Relaxed structures from a DFT study of Au on Zn's site in ZnSe (F-43m)

They can include metastable forms, forms that only their symmetry keeps from distorting, and reference structures, such as a clean host or a free molecule. Many lattices were held, and may come from another functional. Learned potentials proposed many of the starting structures, and made any amorphous part.

A supercell with the defect (1 Au, 108 Se and 107 Zn atoms, charge -1), relaxed in r2SCAN:
216
Lattice="0 16.9995 0 -16.9995 0 0 0 0 16.9995" pbc="T T T"
Zn -11.349 0 0
Zn -5.651 0 0
Zn -14.163 2.837 0.025
Zn -8.5 2.829 0
Zn -11.323 5.676 0.001
Zn -5.676 5.677 0
Zn 0 5.651 0
Zn -14.171 8.5 0
Zn -8.5 8.499 0
Zn -2.829 8.5 0
Zn -11.323 11.323 0
Zn -5.678 11.322 0.001
Zn 0 11.349 0
Zn -8.5 14.17 0
Zn -2.84 14.16 0.023
Au -0.013 16.98 0.013
Se -9.919 1.416 1.416
Se -4.243 1.419 1.417
Se -1.418 4.244 1.418
Se -12.727 4.273 1.42
Se -7.084 4.251 1.418
Se -15.583 7.081 1.416
Se -9.91 7.09 1.421
Se -4.25 7.085 1.418
Se -12.749 9.915 1.418
Se -7.09 9.909 1.42
Se -1.416 9.919 1.416
Se -9.915 12.749 1.418
Se -4.274 12.726 1.42
Se -15.581 12.757 1.417
Se -12.756 15.582 1.417
Se -7.08 15.584 1.416
Se -15.517 1.483 1.48
Se -1.495 15.505 1.495
Zn -14.163 0.027 2.835
Zn -8.5 0 2.829
Zn -16.973 2.837 2.836
Zn -11.337 2.837 2.837
Zn -5.656 2.827 2.826
Zn -14.163 5.663 2.837
Zn -8.499 5.666 2.834
Zn -2.826 5.656 2.826
Zn -11.334 8.501 2.834
Zn -5.666 8.499 2.834
Zn 0 8.5 2.829
Zn -14.173 11.344 2.826
Zn -8.501 11.333 2.834
Zn -2.837 11.337 2.836
Zn -11.343 14.173 2.826
Zn -5.663 14.163 2.837
Zn -0.023 14.16 2.84
Zn -2.84 16.977 2.84
Se -1.417 1.419 4.243
Se -4.249 4.25 4.249
Se -1.418 7.085 4.25
Se -12.75 12.75 4.249
Se -15.581 15.583 4.243
Se -9.915 15.582 4.25
Se -12.727 1.42 4.273
Se -7.084 1.419 4.25
Se -15.579 4.273 4.273
Se -9.913 4.253 4.253
Se -12.746 7.087 4.253
Se -7.083 7.083 4.251
Se -15.581 9.916 4.25
Se -9.917 9.917 4.252
Se -4.253 9.914 4.252
Se -7.086 12.747 4.253
Se -1.42 12.725 4.274
Se -4.274 15.58 4.274
Zn -11.323 0.001 5.676
Zn -5.677 -0.001 5.678
Zn 0 0 5.651
Zn -14.163 2.837 5.663
Zn -8.499 2.833 5.666
Zn -2.826 2.827 5.656
Zn -11.334 5.665 5.666
Zn -5.663 5.663 5.663
Zn 0 5.677 5.676
Zn -14.166 8.501 5.666
Zn -8.5 8.5 5.668
Zn -2.834 8.499 5.666
Zn -11.337 11.337 5.663
Zn -5.665 11.334 5.665
Zn -0.001 11.322 5.677
Zn -14.173 14.174 5.656
Zn -8.501 14.166 5.666
Zn -2.836 14.163 5.663
Se -15.583 1.416 7.081
Se -9.91 1.421 7.09
Se -4.25 1.419 7.084
Se -12.747 4.253 7.086
Se -7.083 4.252 7.082
Se -1.418 4.251 7.084
Se -15.579 7.09 7.09
Se -9.915 7.084 7.084
Se -4.252 7.083 7.082
Se -12.748 9.917 7.083
Se -7.084 9.916 7.084
Se -1.421 9.909 7.09
Se -15.581 12.749 7.084
Se -9.917 12.748 7.082
Se -4.253 12.747 7.086
Se -12.749 15.582 7.084
Se -7.09 15.579 7.09
Se -1.416 15.584 7.08
Zn -14.171 0 8.5
Zn -8.5 0 8.5
Zn -2.829 0 8.5
Zn -11.334 2.833 8.501
Zn -5.666 2.834 8.499
Zn 0 2.829 8.5
Zn -14.166 5.666 8.501
Zn -8.5 5.668 8.5
Zn -2.834 5.666 8.499
Zn -11.332 8.5 8.5
Zn -5.668 8.5 8.5
Zn 0 8.499 8.5
Zn -14.166 11.334 8.499
Zn -8.5 11.332 8.5
Zn -2.834 11.334 8.501
Zn -11.334 14.166 8.498
Zn -5.666 14.166 8.501
Zn 0 14.17 8.5
Se -12.749 1.418 9.915
Se -7.09 1.421 9.909
Se -1.416 1.416 9.918
Se -15.581 4.25 9.915
Se -9.917 4.252 9.917
Se -4.253 4.253 9.913
Se -12.748 7.083 9.917
Se -7.084 7.084 9.915
Se -1.421 7.09 9.91
Se -15.579 9.91 9.909
Se -9.915 9.916 9.915
Se -4.252 9.917 9.917
Se -12.747 12.747 9.913
Se -7.083 12.748 9.917
Se -1.418 12.749 9.915
Se -15.583 15.583 9.918
Se -9.91 15.579 9.91
Se -4.25 15.582 9.915
Zn -11.323 -0.001 11.323
Zn -5.676 0.001 11.323
Zn 0 0 11.348
Zn -14.173 2.827 11.343
Zn -8.501 2.833 11.334
Zn -2.837 2.837 11.336
Zn -11.337 5.663 11.337
Zn -5.666 5.665 11.334
Zn -0.001 5.676 11.323
Zn -14.166 8.499 11.334
Zn -8.5 8.5 11.332
Zn -2.834 8.501 11.334
Zn -11.334 11.334 11.334
Zn -5.663 11.336 11.337
Zn 0 11.323 11.323
Zn -14.163 14.163 11.337
Zn -8.499 14.166 11.334
Zn -2.826 14.173 11.343
Se -9.915 1.418 12.749
Se -4.273 1.42 12.726
Se -7.086 4.253 12.746
Se -1.42 4.273 12.726
Se -15.581 7.084 12.749
Se -9.917 7.083 12.748
Se -4.253 7.087 12.747
Se -12.746 9.913 12.746
Se -7.083 9.917 12.748
Se -1.418 9.915 12.749
Se -15.579 12.726 12.726
Se -9.913 12.747 12.746
Se -4.249 12.75 12.75
Se -12.726 15.58 12.726
Se -7.084 15.582 12.749
Se -15.582 1.418 12.756
Se -12.75 4.25 12.75
Se -1.418 15.582 12.756
Zn -8.5 0 14.171
Zn -2.836 0.027 14.163
Zn -11.343 2.827 14.173
Zn -5.663 2.837 14.163
Zn -0.026 2.837 14.163
Zn -14.173 5.657 14.173
Zn -8.501 5.666 14.166
Zn -2.837 5.663 14.163
Zn -11.334 8.499 14.166
Zn -5.666 8.501 14.166
Zn 0 8.499 14.171
Zn -14.163 11.336 14.163
Zn -8.499 11.334 14.166
Zn -2.826 11.343 14.173
Zn -16.973 14.163 14.161
Zn -11.336 14.163 14.163
Zn -5.656 14.174 14.173
Zn -14.162 16.975 14.162
Se -1.481 1.483 15.517
Se -15.515 15.517 15.514
Se -12.756 1.418 15.582
Se -7.081 1.416 15.583
Se -15.582 4.244 15.581
Se -9.915 4.251 15.581
Se -4.273 4.273 15.58
Se -12.749 7.085 15.581
Se -7.09 7.09 15.579
Se -1.416 7.081 15.583
Se -15.583 9.919 15.583
Se -9.909 9.91 15.579
Se -4.25 9.916 15.581
Se -12.726 12.726 15.579
Se -7.084 12.749 15.581
Se -1.417 12.757 15.581
Se -9.918 15.583 15.583
Se -4.243 15.583 15.581
Zn -2.836 2.837 16.973
Zn -14.162 14.163 16.973
